Computed values

| Compound | Symmetry | Case | Theory | Remark | Result |
|---|---|---|---|---|---|
| CdGa₅ | No. 187 | - | LDA | - | density of states within about 0.2 eV of the Fermi energy 0.351 states/eV per atom |
| Mn₅NiSnGe | No. 38 | -1.5% strain applied along the [001] axis | PBE | - | density of states within about 0.2 eV of the Fermi energy 0.819 states/eV per atom; spin polarisation near the Fermi level 9.03 %; maximum atom-resolved spin moment 2.006 μB; energy relative to the unstrained structure 2.046 meV per atom; σ_uniaxial (tensile > 0) -3.317 GPa |
| Ga3N2Sb | P3m1 | - | PBEsol | doubtful | density of states within about 0.2 eV of the Fermi energy 0.207 states/eV per atom |
| sudburyite (PdSb) | No. 194 | - | r2SCAN | - | density of states within about 0.2 eV of the Fermi energy 0.437 states/eV per atom; mean Fermi velocity ⟨vF⟩ 8.009 10⁵ m/s |